Calculated properties

Q: What does PBEsol give for CoNiAl2 (P4/mmm)?
A: The ρ is 6.182 g/cc, the nearest-neighbor distance averaged over all atoms is 2.464 Å, the average bond length from Ni to its 8 closest atoms is 2.464 Å and the average bond length from Co to its 8 closest atoms is 2.464 Å.